DFT results

| crystal | symmetry | theory | result | measured |
|---|---|---|---|---|
| ordered VBr₁.₅Cl₀.₅ | C2/m | r2SCAN+U+rVV10 shifted to the HSE06 gap | refractive index in the long-wavelength limit 1.94; electronic contribution to the dielectric constant 3.75; n(589 nm) 1.98; Δn(λ → ∞) 0.064; refractive-index anisotropy at 589 nm 0.072; V_d 32 | - |
| RbAuPaTe₃ | Cmcm | r2SCAN+rVV10 shifted to the HSE06 gap | refractive index in the long-wavelength limit 2.70; electronic contribution to the dielectric constant 7.28; n(589 nm) 3.00; Δn(λ → ∞) 0.273; refractive-index anisotropy at 589 nm 0.433; absorption threshold for vertical transitions at α = 1 μm⁻¹ 1.78 eV | - |
| Sr₆MgW₄O₁₈ | P1 | r2SCAN+U shifted to the HSE06 gap | refractive index in the long-wavelength limit 2.06; electronic contribution to the dielectric constant 4.23; n(589 nm) 2.21; Δn(λ → ∞) 0.145; refractive-index anisotropy at 589 nm 0.313; absorption threshold for vertical transitions at α = 1 μm⁻¹ 2.06 eV | - |
| CaAgCrF₆ | P3̄1c | r2SCAN+U shifted to the HSE06 gap | refractive index in the long-wavelength limit 1.53; electronic contribution to the dielectric constant 2.35; n(589 nm) 1.55; Δn(λ → ∞) 0.028; refractive-index anisotropy at 589 nm 0.029; V_d 54 | - |
| SrLuGe₄N₇ | P6₃mc | r2SCAN shifted to the HSE06 gap | refractive index in the long-wavelength limit 2.24; electronic contribution to the dielectric constant 5.01; n(589 nm) 2.31; Δn(λ → ∞) 0.018; refractive-index anisotropy at 589 nm 0.023; V_d 25 | - |
| Ag5PdF8 | I-4 | r2SCAN shifted to the HSE06 gap | refractive index in the long-wavelength limit 2.52; electronic contribution to the dielectric constant 6.34; Δn(λ → ∞) 0.304; refractive-index anisotropy at 589 nm 0.306; absorption threshold for vertical transitions at α = 1 μm⁻¹ 1.20 eV; theoretical optical absorption onset relative to E_g 0.15 eV | - |
| Ba₅Sb₂OSe | P4/mmm | r2SCAN+rVV10 shifted to the HSE06 gap | refractive index in the long-wavelength limit 2.70; electronic contribution to the dielectric constant 7.28; n(589 nm) 3.28; Δn(λ → ∞) 0.020; refractive-index anisotropy at 589 nm 0.238; absorption threshold for vertical transitions at α = 1 μm⁻¹ 1.17 eV | - |
| MgAlCrS₄ | Imma | r2SCAN shifted to the HSE06 gap | refractive index in the long-wavelength limit 2.43; electronic contribution to the dielectric constant 5.92; n(589 nm) 2.58; Δn(λ → ∞) 0.072; refractive-index anisotropy at 589 nm 0.094; V_d 12 | - |
| Ba₂CaNpO₆ | P2₁/c | r2SCAN shifted to the HSE06 gap | refractive index in the long-wavelength limit 1.95; electronic contribution to the dielectric constant 3.80; n(589 nm) 1.98; Δn(λ → ∞) 0.015; refractive-index anisotropy at 589 nm 0.015; V_d 38 | - |
| C₁₆H₃₀N₄O₂S₂ | P1̄ | r2SCAN+rVV10 shifted to the HSE06 gap | refractive index in the long-wavelength limit 1.71; electronic contribution to the dielectric constant 2.92; n(589 nm) 1.75; Δn(λ → ∞) 0.207; refractive-index anisotropy at 589 nm 0.251; V_d 25 | - |
| NH4NiWSe4 | P1 | r2SCAN+rVV10 shifted to the HSE06 gap | refractive index in the long-wavelength limit 2.74; electronic contribution to the dielectric constant 7.51; n(589 nm) 2.58; Δn(λ → ∞) 0.387; refractive-index anisotropy at 589 nm 0.980; absorption threshold for vertical transitions at α = 1 μm⁻¹ 1.75 eV | - |
| RbBiGeS₄ | P2₁/c | r2SCAN+rVV10 shifted to the HSE06 gap | refractive index in the long-wavelength limit 2.49; electronic contribution to the dielectric constant 6.22; n(589 nm) 2.69; Δn(λ → ∞) 0.147; refractive-index anisotropy at 589 nm 0.207; absorption threshold for vertical transitions at α = 1 μm⁻¹ 2.90 eV | - |
| Li₃ScSe₃ | R3̄ | r2SCAN shifted to the HSE06 gap | refractive index in the long-wavelength limit 2.33; electronic contribution to the dielectric constant 5.41; n(589 nm) 2.49; Δn(λ → ∞) 0.007; refractive-index anisotropy at 589 nm 0.016; V_d 10 | - |
| CdBeSe₂ | Pna2₁ | r2SCAN shifted to the HSE06 gap | refractive index in the long-wavelength limit 2.44; electronic contribution to the dielectric constant 5.94; n(589 nm) 2.58; Δn(λ → ∞) 0.056; refractive-index anisotropy at 589 nm 0.073; V_d 12 | - |
| RbKNbBr6 | P-31c | r2SCAN+rVV10 shifted to the HSE06 gap | refractive index in the long-wavelength limit 1.85; electronic contribution to the dielectric constant 3.42; n(589 nm) 1.85; Δn(λ → ∞) 0.028; refractive-index anisotropy at 589 nm 0.072; absorption threshold for vertical transitions at α = 1 μm⁻¹ 1.62 eV | - |
| C₈H₇IO | Cc | r2SCAN+rVV10 shifted to the HSE06 gap | refractive index in the long-wavelength limit 1.87; electronic contribution to the dielectric constant 3.48; n(589 nm) 1.94; Δn(λ → ∞) 0.504; refractive-index anisotropy at 589 nm 0.609; V_d 15 | - |
| EuYbI4 | P2/m | r2SCAN+rVV10 shifted to the HSE06 gap | refractive index in the long-wavelength limit 1.94; electronic contribution to the dielectric constant 3.78; n(589 nm) 2.02; Δn(λ → ∞) 0.088; refractive-index anisotropy at 589 nm 0.134; V_d 12 | - |
| Rb2IrF6 | P-3m1 | r2SCAN shifted to the HSE06 gap | refractive index in the long-wavelength limit 1.59; electronic contribution to the dielectric constant 2.52; n(589 nm) 1.65; Δn(λ → ∞) 0.037; refractive-index anisotropy at 589 nm 0.102; absorption threshold for vertical transitions at α = 1 μm⁻¹ 2.21 eV | - |
| C₆H₄CuN₅ | P1̄ | r2SCAN+rVV10 shifted to the HSE06 gap | refractive index in the long-wavelength limit 1.97; electronic contribution to the dielectric constant 3.86; n(589 nm) 2.07; Δn(λ → ∞) 0.501; refractive-index anisotropy at 589 nm 0.579; V_d 10 | - |
| Rb₂BaHgF₈ | P2/m | r2SCAN shifted to the HSE06 gap | refractive index in the long-wavelength limit 1.79; electronic contribution to the dielectric constant 3.19; n(589 nm) 1.39; Δn(λ → ∞) 0.235; refractive-index anisotropy at 589 nm 0.931; absorption threshold for vertical transitions at α = 1 μm⁻¹ 1.74 eV | - |
| Ce2O(AsO4)2 | Cmce | r2SCAN shifted to the HSE06 gap | refractive index in the long-wavelength limit 1.87; electronic contribution to the dielectric constant 3.49; n(589 nm) 1.93; Δn(λ → ∞) 0.175; refractive-index anisotropy at 589 nm 0.195; V_d 17 | - |
| C10H10O4 | P-1 | r2SCAN+rVV10 shifted to the HSE06 gap | refractive index in the long-wavelength limit 1.88; electronic contribution to the dielectric constant 3.54; n(589 nm) 2.07; Δn(λ → ∞) 0.421; refractive-index anisotropy at 589 nm 0.546; absorption threshold for vertical transitions at α = 1 μm⁻¹ 2.45 eV | - |
| ThS2Br2 | C2/m | r2SCAN+rVV10 shifted to the HSE06 gap | refractive index in the long-wavelength limit 2.09; electronic contribution to the dielectric constant 4.35; n(589 nm) 2.16; Δn(λ → ∞) 0.134; refractive-index anisotropy at 589 nm 0.150; V_d 21 | - |
| TlLaP₂Se₆ | P2₁/c | r2SCAN+rVV10 shifted to the HSE06 gap | refractive index in the long-wavelength limit 2.72; electronic contribution to the dielectric constant 7.43; n(589 nm) 2.98; Δn(λ → ∞) 0.149; refractive-index anisotropy at 589 nm 0.174; absorption threshold for vertical transitions at α = 1 μm⁻¹ 2.73 eV | - |
| K₈Sb₂Po | Immm | r2SCAN shifted to the HSE06 gap + spin-orbit coupling | refractive index in the long-wavelength limit 2.43; electronic contribution to the dielectric constant 5.90; n(589 nm) 2.85; Δn(λ → ∞) 0.039; refractive-index anisotropy at 589 nm 0.085; absorption threshold for vertical transitions at α = 1 μm⁻¹ 1.09 eV | - |
| LiGd₂FeO₆ | R3̄ | r2SCAN+U shifted to the HSE06 gap | refractive index in the long-wavelength limit 2.52; electronic contribution to the dielectric constant 6.33; n(589 nm) 2.77; Δn(λ → ∞) 0.018; refractive-index anisotropy at 589 nm 0.007; V_d 6.0 | - |
| HgAuSe | C2/m | r2SCAN+rVV10 shifted to the HSE06 gap | refractive index in the long-wavelength limit 3.41; electronic contribution to the dielectric constant 11.6; n(589 nm) 4.21; Δn(λ → ∞) 0.860; refractive-index anisotropy at 589 nm 1.999; absorption threshold for vertical transitions at α = 1 μm⁻¹ 0.89 eV | - |
| FrBi₂F₇ | Cmmm | r2SCAN shifted to the HSE06 gap + spin-orbit coupling | refractive index in the long-wavelength limit 1.73; electronic contribution to the dielectric constant 2.99; n(589 nm) 1.77; Δn(λ → ∞) 0.061; refractive-index anisotropy at 589 nm 0.089; V_d 21 | - |
| FrBa₂Cr₂F₁₁ | I4/mmm | r2SCAN+U shifted to the HSE06 gap | refractive index in the long-wavelength limit 1.51; electronic contribution to the dielectric constant 2.29; n(589 nm) 1.52; Δn(λ → ∞) 0.006; refractive-index anisotropy at 589 nm 0.006; V_d 79 | - |
| Rb₃HPo | Pm3̄m | r2SCAN+rVV10 shifted to the HSE06 gap | refractive index in the long-wavelength limit 2.03; electronic contribution to the dielectric constant 4.12; n(589 nm) 2.19; V_d 7.8; absorption threshold for vertical transitions at α = 1 μm⁻¹ 2.92 eV; theoretical optical absorption onset relative to E_g 0.02 eV | - |
| Zr3IBr7 | P3m1 | r2SCAN+rVV10 shifted to the HSE06 gap | refractive index in the long-wavelength limit 2.36; electronic contribution to the dielectric constant 5.56; n(589 nm) 2.63; Δn(λ → ∞) 0.286; refractive-index anisotropy at 589 nm 0.238; absorption threshold for vertical transitions at α = 1 μm⁻¹ 1.57 eV | - |
| CrF₂ | P2₁/c | r2SCAN+U shifted to the HSE06 gap | refractive index in the long-wavelength limit 1.56; electronic contribution to the dielectric constant 2.44; n(589 nm) 1.58; Δn(λ → ∞) 0.016; refractive-index anisotropy at 589 nm 0.017; V_d 34 | refractive index 1.511 (at 589 nm, middle principal value) |